At the ωB97X-D3(BJ) level, the gas-phase oxidative addition Pt(CH3)2 + HF → PtH(CH3)2F shows a Hirshfeld charge q_Pt in reactant 1 of 0.17 e, a R_F–H (reacting bond in reactant 2) of 0.93 Å, a Mayer bond order (MBO) of the reactive F–H bond in the second reactant of 0.97 and a Hirshfeld charge on F in the second reactant of -0.22 e.